formula  space group  method  remark  compression modulus [GPa]
SrCo3AlGa  P63/mmc, No. 194  HSE06 hybrid DFT  doubtful  73
Sr2Ru4Si2AsP  Amm2  PET-OMat-S (machine-learned potential)  -  79
RbKSe  F-43m  DFT-LDA  -  20
Ru2Ni  I4/mmm, No. 139  DFT (PBEsol)  -  288
In4NP2As  P-4m2, No. 115  PET-OMat-S (machine-learned potential)  -  64
TlMgInI2Br4  C2  PET-OMAD-S+D3(BJ) (machine-learned potential)  -  22
HfRuFeAl  F-43m  DFT (PBEsol)  -  195
ordered Cd2PtIn0.5Al0.5  P-6m2, No. 187  HSE06 hybrid DFT  -  105
Al5N2P3  R3m, No. 160  PET-MAD-S 1.6 (machine-learned potential)  -  105
RhCu2Al3  P-3m1  PET-MAD-S 1.6 (machine-learned potential)  -  139
HfZrPtS6  P3m1, No. 156  HSE06+D3(BJ)  -  52
ScInWO6  P-31c, No. 163  DFT (PBEsol)  -  165